{"formula": "MgZnGa₆", "sg": "#123", "case": "Sn atom occupying a Ga lattice site (next to 8 Ga, 2 Mg and 2 Zn), substituted fraction x = 1/24", "xc": "LDA", "DOS within ~0.4 eV of EF [states/eV per atom]": 0.350}
{"formula": "Ti₅MoZn₄", "sg": "#123", "case": "neutral Ti vacancy (site 3 of 3), simulation box of 40 atoms", "xc": "r2SCAN", "DOS within ~0.4 eV of EF [states/eV per atom]": 0.827}
{"formula": "MgLa₄Zn", "sg": "#123", "xc": "LDA", "DOS within ~0.4 eV of EF [states/eV per atom]": 1.162}
{"formula": "Sb₃Se₄", "sg": "#166", "case": "neutral Sb vacancy (site 1 of 2), simulation box of 49 atoms", "xc": "r²SCAN+D3(BJ)", "DOS within ~0.4 eV of EF [states/eV per atom]": 0.299}
{"formula": "Ca₂PdZn₃Al₄", "sg": "#115", "case": "neutral Al vacancy (site 1 of 3), simulation box of 30 atoms", "xc": "PBEsol", "DOS within ~0.4 eV of EF [states/eV per atom]": 0.490}
{"formula": "FeCo4Ni3B4", "sg": "Amm2", "case": "Ru substituting for Co (next to 4 B, 2 Co and 9 Ni), 1 in 12", "xc": "r²SCAN+rVV10", "DOS within ~0.4 eV of EF [states/eV per atom]": 0.643, "spin polarization near the Fermi level [%]": -47.95, "net spin magnetisation per cell [μB]": 24.77, "maximum site-projected spin moment [μB]": 2.719}
{"formula": "V₂Sn₂S₃Se₅", "sg": "#8", "xc": "r²SCAN+D3(BJ)", "DOS within ~0.4 eV of EF [states/eV per atom]": 0.374, "spin polarization near the Fermi level [%]": 55.74, "maximum site-projected spin moment [μB]": 1.201}
{"formula": "MgMoPt6", "sg": "P4/mmm", "xc": "r2SCAN", "DOS within ~0.4 eV of EF [states/eV per atom]": 0.653}
{"formula": "SrMg₆In₆", "sg": "#12", "xc": "r²SCAN+D3(BJ)", "DOS within ~0.4 eV of EF [states/eV per atom]": 0.348}
{"formula": "IrAlO4", "sg": "I41md", "case": "neutral N interstitial, 48-atom cell", "xc": "PBEsol", "DOS within ~0.4 eV of EF [states/eV per atom]": 0.345}
{"formula": "Ba₃Ru₂BiO₉", "sg": "#164", "case": "B atom occupying an O lattice site (next to 1 Ru), substituted fraction x = 1/18", "xc": "WC", "DOS within ~0.4 eV of EF [states/eV per atom]": 0.582}
{"formula": "alpha-titanium", "case": "substitutional Ga, substituted fraction x = 1/36", "xc": "optPBE-vdW", "DOS within ~0.4 eV of EF [states/eV per atom]": 1.303}
{"formula": "GeSi₄C₂", "sg": "#8", "xc": "PBEsol", "DOS within ~0.4 eV of EF [states/eV per atom]": 0.206}
{"formula": "Ca8Sb5P", "sg": "I-4", "case": "neutral B interstitial, 28-atom cell", "xc": "TASK", "DOS within ~0.4 eV of EF [states/eV per atom]": 0.337}
{"formula": "Sr2IrCu3Ga4", "sg": "P-4m2", "case": "neutral Xe interstitial, 30-atom cell", "xc": "r2SCAN", "DOS within ~0.4 eV of EF [states/eV per atom]": 0.407}
{"formula": "TiTaO₄", "sg": "#14", "case": "neutral Ti vacancy, simulation box of 36 atoms", "xc": "PBEsol", "DOS within ~0.4 eV of EF [states/eV per atom]": 0.383, "spin polarization near the Fermi level [%]": 19.54, "net spin magnetisation per cell [μB]": 1.448, "maximum site-projected spin moment [μB]": 0.354}
{"formula": "Ta₃MoVSe₁₀", "sg": "#160", "xc": "LDA", "DOS within ~0.4 eV of EF [states/eV per atom]": 0.539, "spin polarization near the Fermi level [%]": -2.97, "maximum site-projected spin moment [μB]": 0.821}
{"formula": "GeSi12C3", "sg": "Cm", "case": "N substituting for C (site 1 of 3), 1 in 6", "xc": "PBEsol", "remark": "doubtful: the cells may differ in a second way, such as a distortion that only some of them made, so their differences needn't come from the stated change", "DOS within ~0.4 eV of EF [states/eV per atom]": 0.126}
{"formula": "LaRuIrP2", "sg": "P4/nmm", "xc": "MS-PBEl", "DOS within ~0.4 eV of EF [states/eV per atom]": 0.356}
{"formula": "Pt₃Cu₇", "sg": "#2", "case": "neutral Pt vacancy (next to 10 Cu and 2 Pt), simulation box of 30 atoms", "xc": "HSE06", "DOS within ~0.4 eV of EF [states/eV per atom]": 0.245}
{"formula": "VCo7", "sg": "P-6m2", "xc": "r2SCAN", "remark": "doubtful", "DOS within ~0.4 eV of EF [states/eV per atom]": 0.826, "spin polarization near the Fermi level [%]": -62.22, "maximum site-projected spin moment [μB]": 1.899}
{"formula": "Hf₂ZrCo₂Si₃", "sg": "#63", "xc": "r²SCAN+SOC", "DOS within ~0.4 eV of EF [states/eV per atom]": 0.680}
{"formula": "BaCuBiAs", "sg": "P4/nmm", "xc": "r2SCAN", "DOS within ~0.4 eV of EF [states/eV per atom]": 0.517}
{"formula": "Ba3MgY3Se8", "sg": "R-3m", "case": "Br substituting for Se (6-fold site), 1 in 16", "xc": "r2SCAN", "DOS within ~0.4 eV of EF [states/eV per atom]": 0.245}
{"formula": "phi-AgIn₂", "sg": "#140", "case": "Hf atom occupying an In lattice site, substituted fraction x = 1/16", "xc": "HSEsol", "DOS within ~0.4 eV of EF [states/eV per atom]": 0.366}
{"formula": "rock salt scandium monoselenide", "xc": "r²SCAN-L", "DOS within ~0.4 eV of EF [states/eV per atom]": 0.639}
{"formula": "Co₃Pd₂", "sg": "#194", "xc": "AM05", "DOS within ~0.4 eV of EF [states/eV per atom]": 1.007, "spin polarization near the Fermi level [%]": -65.54, "maximum site-projected spin moment [μB]": 1.865}
{"formula": "W₃CoB₃", "sg": "#63", "case": "Mo atom occupying a W lattice site (15-fold site), substituted fraction x = 1/18", "xc": "r2SCAN", "DOS within ~0.4 eV of EF [states/eV per atom]": 0.409}
{"formula": "Fr₂TaCl₆", "sg": "#225", "case": "Br atom occupying a Cl lattice site, substituted fraction x = 1/24", "xc": "r2SCAN", "DOS within ~0.4 eV of EF [states/eV per atom]": 0.842}
{"formula": "tantalum disulfide", "sg": "#166", "case": "O atom occupying a S lattice site, x_O = 3.12%", "xc": "rVV10", "remark": "doubtful: a reported test of magnetic order or of stability may not show what is said of it", "DOS within ~0.4 eV of EF [states/eV per atom]": 0.377}
{"formula": "CrTiHfN3", "sg": "P3m1", "case": "neutral Ti vacancy, 24-atom cell", "xc": "r2SCAN", "remark": "not the ground state", "DOS within ~0.4 eV of EF [states/eV per atom]": 0.213, "spin polarization near the Fermi level [%]": -6.20, "net spin magnetisation per cell [μB]": 10.89, "maximum site-projected spin moment [μB]": 2.483}
{"formula": "SrMgAu", "sg": "#62", "xc": "LDA", "DOS within ~0.4 eV of EF [states/eV per atom]": 0.537}